According to r²SCAN+rVV10, the reaction Si-N + HBr → Si-Br + H-N of one molecule with one Si-N bond in Si4O5N2 with an amorphous structure (one site chosen for a low-lying TS, d(Si–N) = 1.62 Å, ∠Si–N–Si = 142°, 4 N on the attacked Si, 2 Si on the leaving N) (remark: a learned potential made the glass) has a change in zero-point energy on forming the prereaction complex from the gas-phase molecule and the empty glass of 0.04 eV. At the r²SCAN+rVV10 level, the reaction Si-OH + CH3OH → Si-OCH3 + H2O of one molecule with one Si-OH bond in amorphous SiO2 with one OH group to six Si (modelled as Si36O75H6) (at one 1.61 Å bond picked as typical, with the attacked Si bonded to 4 O, and the leaving O to 1 H and 1 Si at an angle of 122° to the bond) (remark: the glass is a bond-switching model) shows a change in zero-point energy on forming the prereaction complex from the gas-phase molecule and the empty glass of 0.10 eV and a vibrational zero-point term in the reaction energy (starting from the free molecule and the gas-free glass, ending with the by-product as free gas) of -0.01 eV.